Computed values

PBEsol ΔSCF on r2SCAN+rVV10 geometries run on bare Ru(0001), surface Ru atom (bonded to 9 Ru, and to Hf of the adsorbate; level with the adsorbate-free surface's top heavy atom) beside the adsorbed product of the step Hf(NMe2)4 → Hf(NMe2)3* + NMe2*, coverage 0.99 per nm² (remark: its lab check passed, but had no case like this; the product may have lower forms) finished: EB(Ru 3d5/2) (EF = 0, calibrated to one experimental line) = 279.56 eV, binding energy offset of the ruthenium 3d5/2 photoemission peak from the substrate's own peak = -0.44 eV